Simulation summary

We ran r2SCAN+rVV10 on the reaction Si-O + NH3 → Si-NH2 + H-O of one molecule with one Si-O bond in methyl-terminated OSG (SiCOH) with Me/Si ≈ 0.67 (Si27C18O45H54 cell) (at one 1.61 Å bond picked as typical, with the attacked Si bonded to 4 O, and the leaving O to 2 Si at an angle of 139° to the bond, before the molecule comes) (remark: the glass is a bond-switching model) and found that its Bader charge of the attacked Si is 3.26 e and its Bader charge of the leaving O is -1.64 e.

We ran PBE0-D3(BJ)//ωB97X-D3(BJ) on the GeH3⁺ + CF3⁻ channel in the electron-impact ion-pair dissociation of gas-phase GeH3(CF3) (remark: not checked against measurements) and found that its thermochemical threshold energy at 0 K is 9.62 eV.

When P_Ni at the Σ5(310)[001] STGB in NiAl (CsCl structure) (1.29 solute atoms per nm²) is calculated with r2SCAN (remark: not checked against measurements), the segregation energy from the same sort of site in bulk NiAl (negative if bound) (most stable site) is -2.16 eV.

We ran r2SCAN+rVV10 on single Li atom on freestanding 1H-MoSe2 monolayer with two adjacent Se column vacancies (four Se atoms missing) (where it lands, in a periodic sheet of 77 atoms) and found that its highest filled level relative to the vacuum (on the atom's side) is -5.24 eV and its lowest empty level relative to the vacuum (on the atom's side) is -5.10 eV.

When MoF6 adsorbed on Si-terminated tetragonal MoSi2(112) precovered with 7.3 H per nm² (1.24 nm² cell) is calculated with RPBE//rev-vdW-DF2 (remark: the same calculation in rev-vdW-DF2 missed its lab check on clean surfaces; the surface itself rearranges; the layer rearranges into a higher form than its reference, and a lower one may exist; a ligand has nearly left the adsorbed molecule), the adsorption energy (negative if bound) is -0.90 eV and the change in adsorption energy from the clean surface (positive if weaker) is 1.02 eV.

When the first transition state in the aqueous cleavage of the Si-N bond of Si(NHSiH3)3-NH2 (a cluster model of silicon nitride) by F⁻ (3 further explicit waters, etchant at 1 mol/L, associative path; at this point: Si-F forms) is calculated with B3LYP-D4/C-PCM, the Si-N distance (bond to the leaving group) is 1.756 Å, the magnitude of the imaginary frequency is 116 cm-1, the Si-F distance (forming bond) is 2.239 Å and the angle between the forming bond and the bond to the leaving group is 81 degrees.

When an O atom (bonded to 2 In and 1 Ga at 1.82 to 2.22 Å) in amorphous InGaZnO_x (In/Ga/Zn molar ratio 1/3/2) (defect-free, quenched sample 7) is calculated with LAK on r2SCAN geometries (remark: such values missed their lab check; a learned potential made the glass), the quadrupole coupling C_Q of ¹⁷O is 4.50 MHz.

We ran HSE06-D3(BJ)//r2SCAN+rVV10 on the reaction O-H* + (O)2MoF4* → (O)3MoF3* + HF (later ligand exchange; following O-H* + MoF6 → O-MoF5* + HF and then O-H* + O-MoF5* → (O)2MoF4* + HF; the grafted Mo is bonded to two O and one OH of the surface) on hydroxylated α-Al2O3(0001), with 15.3 bridging OH per nm² (1.37 nm² cell) (remark: r2SCAN+rVV10 missed its lab check on barriers) and found that its activation barrier is 0.79 eV, its reverse barrier (from the adsorbed products) is 0.54 eV and its overall barrier (largest rise from any state to a later one, desorption included) is 0.82 eV.

When the reaction O-[C3H9Si]* + MoO2Cl2 → O-MoOCl2(O[C3H9Si])* at a full inhibitor layer of (dimethylamino)trimethylsilane (bound by SiMe3(NMe2) + H* → SiC3H9* + C2H7N; 3.4 per nm²) on amorphous TiO2 with 4.1 OH per nm² (1.46 nm² cell, gas at 10 Pa) is calculated with transition-state theory on optB88-vdW//r2SCAN+rVV10 (remark: not checked against measurements; one patch of a glass that a learned potential made; the product can fall back, so it assumes a further step that takes 1 s; with estimated vibrations), the log10 of the net rate per site in s⁻¹, ignoring competing reactions (250 °C) is -8.7, the log10 of the net rate per site in s⁻¹, ignoring competing reactions (400 °C) is -9.8 and the log10 of the net rate per site in s⁻¹, ignoring competing reactions (550 °C) is -10.5.

When the gas-phase dissociative ionization e⁻ + SiHMe → SiMe⁺ + H + 2 e⁻ is calculated with PBE0-D3(BJ)//ωB97X-D3(BJ) (remark: not checked against measurements), the thermochemical threshold energy at 0 K is 10.15 eV.

We ran ωB97M-V/C-PCM//B3LYP-D4 on the GeH2(OH)-TeGeH3 + Br2 reaction in water (Ge–Te bond oxidation, cluster model of GeTe) (3 further explicit waters, etchant at 1 mol/L, multistep oxidation) (remark: this method missed its lab check; in ωB97M-V/SMD it lies below a neighboring minimum, so is no barrier from that side) and found that its Gibbs energy of the first transition state relative to the separated reactants (Te-Br forms, 25 °C) is 35.2 kJ/mol.

When the gas-phase bond fission of C2HF3 yielding C2F3 + H (parent molecule: trifluoroethylene) is calculated with r2SCAN-D4//ωB97X-D3(BJ) (remark: not checked against measurements), the bond dissociation energy at 0 K is 4.79 eV.

When the gas-phase dissociative electron attachment e⁻ + ZrF(OH)2 → Zr(OH)2⁻ + F is calculated with PBE0-D3(BJ)//ωB97X-D3(BJ) (remark: not checked against measurements), the thermochemical threshold energy at 0 K is 6.37 eV.

We ran ωB97M-V/SMD//B3LYP-D4 on the intermediate in the aqueous cleavage of the Si-C bond of Si(OH)F2-CH2SiH3 (a cluster model of SiC or SiCO) by OH⁻ (3 further explicit waters, etchant at 1 mol/L, associative path; at this point: adduct) and found that its Si-C Wiberg bond order (bond to the leaving group) is 0.73, its intrinsic atomic orbital charge on the central Si is 1.86 e and its intrinsic atomic orbital charge on the leaving C is -1.12 e.

We ran ωB97M-V//ωB97X-D3(BJ) on the gas-phase bond fission of HfHF3 yielding HfF3 + H (remark: not checked against measurements) and found that its bond dissociation energy at 0 K is 3.45 eV.

We ran r2SCAN + T-matrix and Boltzmann transport on Hf on Si's site in diamond cubic Si (space group Fd-3m) (neutral, Hf relaxed off the site) (remark: this method missed its lab check) and found that its threshold defect concentration (lowering the lattice thermal conductivity at 300 K by 10%) is 1.1e+18 cm⁻³ and its threshold defect concentration (lowering the lattice thermal conductivity at 300 K by 50%) is 2.2e+19 cm⁻³.

We ran r2SCAN on r2SCAN+rVV10 geometries on the reaction Si-O + HBr → Si-Br + H-O of one molecule with one Si-O bond in OSG (SiCOH) with a Si-CH2-Si to Si-O-Si ratio of 1:3 (Si32C16O48H32 cell) (at one 1.62 Å bond picked for a low product, with the attacked Si bonded to 4 O, and the leaving O to 2 Si at an angle of 131° to the bond) (remark: not checked against measurements; the glass is a bond-switching model) and found that its energy of the molecule beside the bond before it reacts (relative to the free gas and the empty glass) is -0.16 eV.

We ran B3LYP-D4/C-PCM with 12 explicit outer waters on the aqueous species SnF3⁻ (trigonal pyramidal, singlet) and found that its mean bond length from Sn to F is 2.105 Å, its number of hydrogen bonds donated to the outer waters is 0.00 and its number of hydrogen bonds accepted from the outer waters is 6.

When Ag4 cluster adsorbed on the clean (-111) surface of monoclinic HfO2 (unreacted with the surface) is calculated with PBEsol (remark: the same calculation in r2SCAN+rVV10 missed its lab check), the energy of the heaped or upright form less the flat-lying form is 0.14 eV.

When nitrogen substituting for oxygen in amorphous indium gallium zinc oxide (In:Ga:Zn = 2:3:1) (at an O site originally bonded to Ga at 1.84 Å, Ga at 1.85 Å, In at 2.16 Å, Fermi level at the conduction band minimum, against ½N2 and ½O2) is calculated with HISS (remark: a learned potential made the glass; not checked against measurements, and a related check on crystals missed; a single hole may be bound too weakly; one site in one model), the formation energy (charge 0) is 4.68 eV.

We ran harmonic transition-state theory on RPBE//rev-vdW-DF2 on the surface reaction Mo(NH2)Cl(ads) + H(ads) → Mo(NH2)(ads) + HCl(ads) on Mo/N-terminated β-Mo2N(001) (remark: the saddle is only one stage's, and another may be higher; DFT didn't follow the whole path) and found that its log10 of the backward rate constant in s⁻¹ (300 °C, per site at unit coverages) is 10.2.

When the reaction [RuO(OH)4] + H2O2 ⇌ [RuO(O2)(OH)2(H2O)] + H2O in aqueous solution (ligand, in any protonation state: peroxide) is calculated with ωB97M-V/SMD//B3LYP-D4 with 12 explicit outer waters (remark: not checked against measurements, and ωB97M-V/SMD's mean absolute error on binding constants is 1.8 log units; a structure keeps a stray imaginary mode; a ligand is largely a radical, so the oxidation state is only formal), the log10 of the equilibrium constant at 25 °C is 11.1 and the standard Gibbs energy of reaction at 25 °C is -63.2 kJ/mol.

We ran r2SCAN+rVV10 on the reaction O-H* + InCl3 → O-InCl2* + HCl (first ligand exchange) on α-cristobalite SiO2(101) surface with 4.9 single silanol groups/nm² (1.63 nm² cell) (remark: not checked against measurements) and found that its adsorption energy before reaction (negative if bound) is -1.33 eV, its reaction energy (from the separated reactants to the separated products) is -0.26 eV, its reaction energy (from the separated reactants to the separated products, at the best site found) is -0.41 eV, its reaction energy (from the separated reactants to the adsorbed products, before desorption) is -0.73 eV and its desorption energy of the gaseous product is 0.47 eV.

We ran detailed balance with unit sticking on r2SCAN+rVV10//rev-vdW-DF2 on SiH3OCH3 on Si-terminated TaSi2(10-12) (remark: the same calculation in rev-vdW-DF2 missed its lab check on binding energies) and found that its log10 of the desorption rate constant in s⁻¹ (200 °C) is 4.0, its log10 of the desorption rate constant in s⁻¹ (300 °C) is 6.3 and its log10 of the desorption rate constant in s⁻¹ (400 °C) is 7.9.